Computed values

We ran ωB97M-V/SMD//B3LYP-D4 on aqueous Si-O bond rupture in the Si(NHSiH$_{3}$)(OSiH$_{3}$)(OH)-OSiH$_{3}$ cluster model of Si oxynitride with HF as the etching species (3 additional explicit water molecules, 1 M etchant, associative mechanism) (remark: this method missed its lab check) and found that its gas-phase electronic component of the free-energy barrier at 25 °C is -1.7 kJ/mol, its ΔΔG‡_solv (continuum model, 25 °C) is -9.2 kJ/mol, its vibrational zero-point term in the activation Gibbs energy at T = 25 °C is 9.4 kJ/mol, its thermal contribution to the activation enthalpy (excluding zero-point energy) at 25 °C is -2.5 kJ/mol and its entropy term (-TΔS) of the free energy barrier at 25 °C is 59.3 kJ/mol.

When triethylaluminium adsorbed on a full inhibitor layer of (dimethylamino)trimethylsilane (bound by SiMe3(NMe2) → SiC5H14N* + ½ H2; 1.9 per nm²), less one molecule per cell, on pristine Ru(0001) (1.57 nm² supercell, gas pressure 10 Pa) is calculated with transition-state theory on rev-vdW-DF2//r2SCAN+rVV10 (remark: not checked against measurements; with estimated vibrations), the log10 θ$_{eq}$ of the intact molecule at 250 °C, neglecting reactions is 0.0.

We ran binary-encounter-Bethe (BEB) theory on Hartree-Fock orbitals with an ωB97M-V threshold on gaseous ZnEt2(SMe2) (name: (dimethyl sulfide)diethylzinc) (remark: not checked against measurements) and found that its maximum total EI cross section is 23.8 Å² and its E(σ$_{max}$) for electron-impact ionization is 73 eV.

When H_i in low-density a-InGaZnO$_{4}$ (ρ = 5.24 g/cm³) (168-atom supercell, sample 5, E$_{F}$ at the CBM, referenced to ½H$_{2}$) is calculated with DD-PBE0 (remark: a learned potential made the glass; not checked against measurements), the E$_{form}$ (q = +1, most stable site) is -0.41 eV, the energy of formation at the most favourable site (charge -1, only the hydride included at -1) is -0.02 eV and the most-stable-site formation energy (charge -1, OH plus two adjacent trapped electrons) is -0.62 eV.

We ran scalar-relativistic MP2 on a neutral As atom interacting with a neutral W atom in vacuum (zero of energy at infinitely separated atoms, lowest electronic state obtained) (remark: not checked against measurements; lacks spin-orbit coupling, which matters here; less sure, as one determinant describes the pair poorly) and found that its interatomic potential at 1.2 Å is 74.75 eV.

When an isolated pair of neutral V and Fe atoms (lowest electronic state found, relative to the separate atoms) is calculated with scalar-relativistic LDA (remark: not checked against measurements), the interatomic potential at 0.2 Å is 11029.6 eV, the interatomic potential at 0.25 Å is 6718.8 eV, the interatomic potential at 0.3 Å is 4292.9 eV, the interatomic potential at 0.35 Å is 2883.8 eV, the interatomic potential at 0.4 Å is 2031.2 eV and the interatomic potential at 0.45 Å is 1478.9 eV.

We ran r2SCAN ΔSCF on r2SCAN+rVV10 geometries on an In atom (bonded to 3 C, and to 3 Mo of the surface) of intact adsorbed InMe3 on bare Mo(110) surface (coverage = 0.89/nm2) (remark: not checked against measurements; partly dissociated, with a bond stretched by over 18%; at best metastable, as a reacted form is lower) and found that its core-level In 3d5/2 binding-energy shift (relative to In bonded to 3 C in gaseous InMe3, after adding the adsorbate-free surface's work function) is -2.35 eV, its initial-state part of the In 3d5/2 shift (relative to In bonded to 3 C in gaseous InMe3, after adding the adsorbate-free surface's work function) is 0.53 eV and its final-state (screening) part of the In 3d5/2 shift (relative to In bonded to 3 C in gaseous InMe3, after adding the adsorbate-free surface's work function) is -2.88 eV.

When the band of the symmetric C-H stretch of CH3 bonded to O (2 modes per cell) at the reacting site after the step O-H* + SiPh(OMe)3 → O-SiPh(OMe)2* + MeOH on a-SiO$_{2}$ terminated by OH at an areal density of 4.1 nm⁻² (computational cell 1.5 nm² in area) is calculated with r2SCAN+rVV10 (remark: such values missed their lab check in r2SCAN+rVV10; one small patch, and a learned potential made the glass; the product may have lower forms), the intensity-weighted average harmonic wavenumber is 2998 cm^-1, the fundamental frequency in the Morse oscillator model is 2866 cm^-1 and the ω$_{harm}$ (D in place of H) is 2148 cm^-1.

We ran harmonic transition-state theory on optB88-vdW//rev-vdW-DF2 on the reaction cyclo[CH2CH2CH2CH2CH2]* → cyclo[CH2CH2CH2CH2CH]* + H* on Si-terminated hexagonal MoSi2(10-11) (remark: the same calculation in rev-vdW-DF2 missed its lab check on barriers; the barrier may be too low, as DFT didn't follow the whole path) and found that its log10 of the forward rate coefficient in s⁻¹ at 200 °C is -2.7, its log10 of the forward rate coefficient in s⁻¹ at 300 °C is -0.2, its log10 of the forward rate coefficient in s⁻¹ at 400 °C is 1.5, its log10(k$_{rev}$/s⁻¹) at 300 °C, per site at unit coverages is -2.2 and its log10 of the fraction of gas-phase collisions with the surface that lead to reaction at 300 °C is -11.7.

When a freestanding ZrO$_{2}$ membrane with (001) faces and 4 cation layers, derived from the polar oIII polymorph (Pca2_1) (polar c axis, 2 H$_{2}$O adsorbed on each surface per 27 Å² cell, surfaces labeled by the as-cut polarization) is calculated with PBEsol on r2SCAN+rVV10 geometries (remark: not checked against measurements; the film left that phase as it relaxed, and what it became depends on the search), the slab energy in excess of the bulk crystal and free H$_{2}$O at 0 K, divided by the total area of both surfaces is -0.235 J/m^2 and the excess energy over the bulk monoclinic (P21/c) polymorph and free H$_{2}$O molecules at 0 K is -45.5 meV per cation.

When an O atom (bonded to 2 In and 1 Ga; 2.79 Å from the defect) at an O vacancy holding one H (charge +1; as H on metal; the missing O was bonded to 3 In; nearest metals In at 2.0 Å, In at 2.1 Å, In at 2.2 Å, In at 3.2 Å and Ga at 3.6 Å) in a-InGaZnO (In:Ga:Zn = 3:1:1) is calculated with LAK on r2SCAN geometries (remark: such values missed their lab check; a learned potential made the glass), the ¹⁷O NMR quadrupolar coupling parameter C_Q is 3.47 MHz.

When the etch step (*Si)GeBr3 + HF(g) → *SiH + GeBr3F(g) (HF breaking the last Ge-Si back bond) on Si(111) with one H on each top Si atom (periodic surface cell, 1.15 nm² in area) is calculated with HSE06-D3(BJ)//r2SCAN+rVV10 with a ωB97M-V cluster correction (remark: not checked against measurements), the energy of adsorption before the reaction step (negative if bound) is -0.22 eV, the ΔE$_{rxn}$ (separated reactants → separated products) is 0.47 eV, the reaction energy from the separated reactants to the adsorbed products, before desorption is 0.09 eV and the energy to desorb the gaseous product is 0.39 eV.